Computed values

Calculations on a nearest-neighbor Ge_La–O_i pair in A-La2O3 (charge +2, spin 1/2, about C1 symmetry, nucleus: La with 7 O at 2.31 to 2.72 Å, 3.64 Å from the atom with the most spin) with PBEsol on HSE06 geometries (remark: the isotropic part lacks core polarization) yield an isotropic hyperfine constant a_iso of ¹³⁹La of 6.44 MHz and a lanthanum-139 axial hyperfine parameter b (with A∥ = a + 2b) of 10.0 MHz.